* non-crystalline ZnSnO3, reaction Sn-O + H2 → Sn-H + H-O of one molecule with one Sn-O bond, d(Sn–O) = 2.09 Å, chosen as typical, attacked SnO_6 site, leaving O coordinated by 2 Sn and 1 Zn (98°, 108° to the bond), molecule beside the bond, unreacted: r²SCAN+rVV10 (remark: a learned potential made the glass) Bader charge on the attacked Sn atom 2.55 e, q_Bader(leaving O) -1.29 e, net Bader charge on the reacting molecule's attacking H 0.01 e, net atomic charge of the transferred H from Bader analysis -0.03 e